Simulation summary

- monoclinic CaSn3S4 (Pm): r2SCAN+rVV10 electron mass (along b) 0.18 m_e, electron mass (at 2° from the normal to the bc plane) 0.22 m_e, electron mass (at 2° from c) 0.35 m_e
- orthorhombic Pd3Ag4Au4 (Immm): HSE06 hybrid DFT computed band gap 0.00 eV
- C8H16Cl2O4Pu (P-1): r2SCAN+rVV10 magnetisation 0.073 T
- CuIBr5 (P-1): r2SCAN+rVV10 sizes of spin moments (with spin-orbit coupling, Cu) 0.39 μB
- monoclinic BaPtIn (C2/m): r2SCAN meta-GGA nearest neighbours (Pt–In) 2.70 Å, nearest neighbours (Ba–Pt) 3.07 Å
- monoclinic NaLiPtO3 (P21/m): r2SCAN meta-GGA hole mass (at 18° from [101]) 3.3 m_e, hole mass (along b) 4.5 m_e, hole mass (along [10−1]) 11 m_e
- rhombohedral NaTlAg2Cl6 (R3): r2SCAN+rVV10 mean Bader charge (Na) 0.88 e, mean Bader charge (Tl) 1.39 e, mean Bader charge (Ag) 0.63 e, mean Bader charge (Cl) -0.59 e
- rhombohedral Li4Pd3Si (R32): r2SCAN meta-GGA nearest neighbours (Pd–Si) 2.38 Å, nearest neighbours (Li–Pd) 2.56 Å, nearest neighbours (Li–Li) 2.60 Å
- YNi2PaO6 (P21/c): r2SCAN+U electrons per atom (filled shells, Y 4d) 1.2, band centre from the valence band top (filled shells, Y 4d) -2.84 eV, electrons per atom (filled shells, Ni 3d) 8.2, band centre from the valence band top (filled shells, Ni 3d) -2.95 eV, electrons per atom (filled shells, Pa 6d) 1.6, band centre from the valence band top (filled shells, Pa 6d) -3.41 eV
- tetragonal Ca2YPt4Ga3 (P-4m2): r2SCAN meta-GGA elastic constant (C11) 117 GPa, elastic constant (C12) 80.0 GPa, elastic constant (C13) 93.0 GPa, elastic constant (C33) 175 GPa, elastic constant (C44) 28.3 GPa, elastic constant (C66) 33.1 GPa
- orthorhombic SrAuIn4 (Pmma): r2SCAN meta-GGA mean Bader charge (Sr) 1.36 e, mean Bader charge (Au) -1.10 e, mean Bader charge (In) -0.07 e
- monoclinic cobalt distannide (C2/m): r2SCAN meta-GGA site moments (Co) 1.12 μB
- rhombohedral YMg2Au2Ga2 (R-3m): r2SCAN meta-GGA width of hyperbolic range 0.00 eV, mean interband ε2 from 800 to 2500 nm 28
- LiPaPN (P4/nmm): r2SCAN meta-GGA mean Bader basin volume (Li) 3.4 Å³, mean Bader basin volume (Pa) 17.7 Å³, mean Bader basin volume (P) 30.9 Å³, mean Bader basin volume (N) 11.0 Å³
- trigonal CsCrOsO6 (P312): r2SCAN shifted to the HSE06 gap computed onset above band gap 0.05 eV, onset of direct absorption at 10 per μm 1.65 eV
- orthorhombic NbCuGaAl (Pmmm): r2SCAN meta-GGA elastic constant (C44) 107 GPa, elastic constant (C55) 86.8 GPa, elastic constant (C66) 102 GPa